First-principles data

Calculations on CuCdNp<sub>2</sub>O<sub>8</sub> in Cmmm with r2SCAN shifted to the HSE06 gap yield an onset of direct absorption at 1 per μm of 3.58 eV, a theoretical onset above band gap of 0.61 eV, an onset of direct absorption at 10 per μm of 3.83 eV, a direct absorption at 589 nm of 0.00 per μm and an efficiency of an ideal solar cell 0.5 μm thick by direct absorption of 1.2 %. With r2SCAN shifted to the HSE06 gap, we obtain for Rb<sub>3</sub>PbZn<sub>2</sub>F<sub>9</sub> in P-3m1 an onset of direct absorption at 1 per μm of 6.11 eV, a theoretical onset above band gap of 0.60 eV, an onset of direct absorption at 10 per μm of 6.12 eV, a direct absorption at 589 nm of 0.00 per μm and an efficiency of an ideal solar cell 0.5 μm thick by direct absorption of 0.0 %. With r2SCAN+rVV10 shifted to the HSE06 gap, we obtain for CuCdCl<sub>4</sub> in C2/c an onset of direct absorption at 1 per μm of 3.01 eV, a theoretical onset above band gap of 0.03 eV, an onset of direct absorption at 10 per μm of 3.95 eV, a direct absorption at 589 nm of 0.00 per μm and an efficiency of an ideal solar cell 0.5 μm thick by direct absorption of 4.0 %. Calculations on BaSr(SO4)2 in P-3m1 with r2SCAN shifted to the HSE06 gap yield an onset of direct absorption at 1 per μm of 7.98 eV, a theoretical onset above band gap of 1.20 eV, an onset of direct absorption at 10 per μm of 8.80 eV, a direct absorption at 589 nm of 0.00 per μm and an efficiency of an ideal solar cell 0.5 μm thick by direct absorption of 0.0 %. With r2SCAN+rVV10 shifted to the HSE06 gap, we obtain for SnTlCsBr6 in P312 an onset of direct absorption at 1 per μm of 2.76 eV, a theoretical onset above band gap of 0.18 eV, an onset of direct absorption at 10 per μm of 2.84 eV, a direct absorption at 589 nm of 0.00 per μm and an efficiency of an ideal solar cell 0.5 μm thick by direct absorption of 5.0 %. Calculations on LiRhP2O7 in P21 with r2SCAN shifted to the HSE06 gap yield an onset of direct absorption at 1 per μm of 3.71 eV, a theoretical onset above band gap of 0.13 eV, an onset of direct absorption at 10 per μm of 4.11 eV, a direct absorption at 589 nm of 0.00 per μm and an efficiency of an ideal solar cell 0.5 μm thick by direct absorption of 0.5 %. Calculations on CaZn(TeO<sub>3</sub>)<sub>2</sub> in C2/c with r2SCAN+rVV10 shifted to the HSE06 gap yield an onset of direct absorption at 1 per μm of 4.60 eV, a theoretical onset above band gap of 0.15 eV, an onset of direct absorption at 10 per μm of 4.96 eV, a direct absorption at 589 nm of 0.00 per μm and an efficiency of an ideal solar cell 0.5 μm thick by direct absorption of 0.0 %. Calculations on CoH<sub>10</sub>As<sub>4</sub>O<sub>16</sub> in P-1 with r2SCAN+U+rVV10 shifted to the HSE06 gap yield an onset of direct absorption at 1 per μm of 5.27 eV, a theoretical onset above band gap of 1.02 eV, an onset of direct absorption at 10 per μm of 6.32 eV, a direct absorption at 589 nm of 0.00 per μm and an efficiency of an ideal solar cell 0.5 μm thick by direct absorption of 0.0 %. With r2SCAN+U shifted to the HSE06 gap, we obtain for Sr2CrO3Cl in P4/nmm an onset of direct absorption at 1 per μm of 4.08 eV, a theoretical onset above band gap of 0.22 eV, an onset of direct absorption at 10 per μm of 4.81 eV, a direct absorption at 589 nm of 0.00 per μm and an efficiency of an ideal solar cell 0.5 μm thick by direct absorption of 0.0 %. Calculations on C<sub>8</sub>H<sub>15</sub>F<sub>3</sub>N<sub>4</sub>O<sub>4</sub> in P2<sub>1</sub> with r2SCAN+rVV10 shifted to the HSE06 gap yield an onset of direct absorption at 1 per μm of 6.58 eV, a theoretical onset above band gap of 0.01 eV, an onset of direct absorption at 10 per μm of 7.10 eV, a direct absorption at 589 nm of 0.00 per μm and an efficiency of an ideal solar cell 0.5 μm thick by direct absorption of 0.0 %. With r2SCAN shifted to the HSE06 gap, we obtain for FrCa<sub>2</sub>Ta<sub>3</sub>O<sub>10</sub> in P4/mmm an onset of direct absorption at 1 per μm of 4.82 eV, a theoretical onset above band gap of 1.18 eV, an onset of direct absorption at 10 per μm of 5.71 eV, a direct absorption at 589 nm of 0.00 per μm and an efficiency of an ideal solar cell 0.5 μm thick by direct absorption of 0.0 %. Calculations on Rb<sub>4</sub>Fe<sub>2</sub>O<sub>5</sub> in C2/c with r2SCAN+U shifted to the HSE06 gap yield an onset of direct absorption at 1 per μm of 4.04 eV, a theoretical onset above band gap of 0.20 eV, an onset of direct absorption at 10 per μm of 4.25 eV, a direct absorption at 589 nm of 0.00 per μm and an efficiency of an ideal solar cell 0.5 μm thick by direct absorption of 0.0 %. With r2SCAN+rVV10 shifted to the HSE06 gap, we obtain for C<sub>17</sub>H<sub>17</sub>NO<sub>4</sub>Zn in C2 an onset of direct absorption at 1 per μm of 5.54 eV, a theoretical onset above band gap of 0.39 eV, an onset of direct absorption at 10 per μm of 5.92 eV, a direct absorption at 589 nm of 0.00 per μm and an efficiency of an ideal solar cell 0.5 μm thick by direct absorption of 0.0 %. With r2SCAN+rVV10 shifted to the HSE06 gap, we obtain for C<sub>12</sub>H<sub>18</sub>N<sub>2</sub>O<sub>4</sub> in P2<sub>1</sub> an onset of direct absorption at 1 per μm of 5.52 eV, a theoretical onset above band gap of 0.05 eV, an onset of direct absorption at 10 per μm of 5.52 eV, a direct absorption at 589 nm of 0.00 per μm and an efficiency of an ideal solar cell 0.5 μm thick by direct absorption of 0.0 %. Calculations on C<sub>2</sub>H<sub>5</sub>N<sub>2</sub>Cl in Cmc2<sub>1</sub> with r2SCAN+rVV10 shifted to the HSE06 gap yield an onset of direct absorption at 1 per μm of 6.37 eV, a theoretical onset above band gap of 0.02 eV, an onset of direct absorption at 10 per μm of 6.66 eV, a direct absorption at 589 nm of 0.00 per μm and an efficiency of an ideal solar cell 0.5 μm thick by direct absorption of 0.0 %. With r2SCAN shifted to the HSE06 gap, we obtain for LiPbPO<sub>4</sub> in Pna2<sub>1</sub> an onset of direct absorption at 1 per μm of 5.25 eV, a theoretical onset above band gap of 0.46 eV, an onset of direct absorption at 10 per μm of 5.74 eV, a direct absorption at 589 nm of 0.00 per μm and an efficiency of an ideal solar cell 0.5 μm thick by direct absorption of 0.0 %. Calculations on Hg11Ga4P4Cl16 in C2/m with r2SCAN+rVV10 shifted to the HSE06 gap yield an onset of direct absorption at 1 per μm of 3.01 eV, a theoretical onset above band gap of 0.30 eV, an onset of direct absorption at 10 per μm of 3.17 eV, a direct absorption at 589 nm of 0.00 per μm and an efficiency of an ideal solar cell 0.5 μm thick by direct absorption of 3.9 %. With r2SCAN shifted to the HSE06 gap, we obtain for CaGaSbO<sub>5</sub> in C2/c an onset of direct absorption at 1 per μm of 4.82 eV, a theoretical onset above band gap of 0.47 eV, an onset of direct absorption at 10 per μm of 5.46 eV, a direct absorption at 589 nm of 0.00 per μm and an efficiency of an ideal solar cell 0.5 μm thick by direct absorption of 0.0 %. Calculations on Cs2LiVCl6 in P-3m1 with r2SCAN+U+rVV10 shifted to the HSE06 gap yield an onset of direct absorption at 1 per μm of 4.09 eV, a theoretical onset above band gap of 0.95 eV, an onset of direct absorption at 10 per μm of 4.34 eV, a direct absorption at 589 nm of 0.00 per μm and an efficiency of an ideal solar cell 0.5 μm thick by direct absorption of 0.3 %. Calculations on C16H18Cu3N2O18P4 in P-1 with r2SCAN+rVV10 shifted to the HSE06 gap yield an onset of direct absorption at 1 per μm of 4.00 eV, a theoretical onset above band gap of 0.00 eV, an onset of direct absorption at 10 per μm of 4.23 eV, a direct absorption at 589 nm of 0.00 per μm and an efficiency of an ideal solar cell 0.5 μm thick by direct absorption of 0.0 %. With r2SCAN+U shifted to the HSE06 gap, we obtain for Ac<sub>2</sub>MgVO<sub>6</sub> in R-3 an onset of direct absorption at 1 per μm of 2.85 eV, a theoretical onset above band gap of 0.06 eV, an onset of direct absorption at 10 per μm of 2.85 eV, a direct absorption at 589 nm of 0.00 per μm and an efficiency of an ideal solar cell 0.5 μm thick by direct absorption of 3.7 %. Calculations on TlNpO<sub>2</sub>(CO<sub>3</sub>) in P6<sub>3</sub>/mmc with r2SCAN shifted to the HSE06 gap yield an onset of direct absorption at 1 per μm of 4.65 eV, a theoretical onset above band gap of 0.62 eV, an onset of direct absorption at 10 per μm of 7.09 eV, a direct absorption at 589 nm of 0.00 per μm and an efficiency of an ideal solar cell 0.5 μm thick by direct absorption of 0.0 %. Calculations on Cs<sub>2</sub>RbKI<sub>4</sub> in P2/m with r2SCAN+rVV10 shifted to the HSE06 gap yield an onset of direct absorption at 1 per μm of 4.95 eV, a theoretical onset above band gap of 0.02 eV, an onset of direct absorption at 10 per μm of 5.54 eV, a direct absorption at 589 nm of 0.00 per μm and an efficiency of an ideal solar cell 0.5 μm thick by direct absorption of 0.0 %. Calculations on PbInBrF<sub>2</sub> in P2<sub>1</sub>/m with r2SCAN+rVV10 shifted to the HSE06 gap yield an onset of direct absorption at 1 per μm of 3.37 eV, a theoretical onset above band gap of 0.16 eV, an onset of direct absorption at 10 per μm of 3.60 eV, a direct absorption at 589 nm of 0.00 per μm and an efficiency of an ideal solar cell 0.5 μm thick by direct absorption of 1.8 %. Calculations on Li2UCl5 in Pmmn with r2SCAN+U shifted to the HSE06 gap yield an onset of direct absorption at 1 per μm of 3.08 eV, a theoretical onset above band gap of 0.02 eV, an onset of direct absorption at 10 per μm of 3.26 eV, a direct absorption at 589 nm of 0.00 per μm and an efficiency of an ideal solar cell 0.5 μm thick by direct absorption of 3.2 %. With r2SCAN+U shifted to the HSE06 gap, we obtain for NaMn(CO<sub>3</sub>)<sub>2</sub> in P-1 an onset of direct absorption at 1 per μm of 3.05 eV, a theoretical onset above band gap of 0.06 eV, an onset of direct absorption at 10 per μm of 3.64 eV, a direct absorption at 589 nm of 0.00 per μm and an efficiency of an ideal solar cell 0.5 μm thick by direct absorption of 2.1 %. With r2SCAN shifted to the HSE06 gap + spin-orbit coupling, we obtain for YBi2InO6 in P21/c an onset of direct absorption at 1 per μm of 3.65 eV, a theoretical onset above band gap of 0.02 eV, an onset of direct absorption at 10 per μm of 3.92 eV, a direct absorption at 589 nm of 0.00 per μm and an efficiency of an ideal solar cell 0.5 μm thick by direct absorption of 0.7 %. With r2SCAN+U shifted to the HSE06 gap, we obtain for ScCrV2O6 in P1 an onset of direct absorption at 1 per μm of 2.84 eV, a theoretical onset above band gap of 0.04 eV, an onset of direct absorption at 10 per μm of 2.86 eV, a direct absorption at 589 nm of 0.00 per μm and an efficiency of an ideal solar cell 0.5 μm thick by direct absorption of 6.1 %. With r2SCAN shifted to the HSE06 gap, we obtain for Cs<sub>3</sub>PbHg<sub>2</sub>F<sub>9</sub> in P-3m1 an onset of direct absorption at 1 per μm of 4.06 eV, a theoretical onset above band gap of 1.37 eV, an onset of direct absorption at 10 per μm of 4.11 eV, a direct absorption at 589 nm of 0.00 per μm and an efficiency of an ideal solar cell 0.5 μm thick by direct absorption of 0.0 %. Calculations on lithium hexafluorophosphate (LiPF<sub>6</sub>) in R-3 with r2SCAN shifted to the HSE06 gap yield an onset of direct absorption at 1 per μm of 11.43 eV, a theoretical onset above band gap of 0.64 eV, an onset of direct absorption at 10 per μm of 11.71 eV, a direct absorption at 589 nm of 0.00 per μm and an efficiency of an ideal solar cell 0.5 μm thick by direct absorption of 0.0 %. Calculations on Ba<sub>2</sub>CaSi<sub>2</sub>O<sub>6</sub> in R-3m with r2SCAN shifted to the HSE06 gap yield an onset of direct absorption at 1 per μm of 5.20 eV, a theoretical onset above band gap of 0.66 eV, an onset of direct absorption at 10 per μm of 5.52 eV, a direct absorption at 589 nm of 0.00 per μm and an efficiency of an ideal solar cell 0.5 μm thick by direct absorption of 0.0 %. With r2SCAN+rVV10 shifted to the HSE06 gap, we obtain for TlBi<sub>2</sub>Cl<sub>7</sub> in P-1 an onset of direct absorption at 1 per μm of 4.36 eV, a theoretical onset above band gap of 0.25 eV, an onset of direct absorption at 10 per μm of 4.57 eV, a direct absorption at 589 nm of 0.00 per μm and an efficiency of an ideal solar cell 0.5 μm thick by direct absorption of 0.0 %.